{"compound": "pyrite-type RuO2", "system": "O-site Br, 1 in 16", "method": "GGA-PBEsol", "substitution energy E_sub [eV]": 4.6}
{"compound": "Hf2CoNiSi2", "space_group": "R3m", "system": "neutral Co vacancy, 24-atom cell, from the pure elements", "method": "r²SCAN", "ΔEf [eV]": 0.4}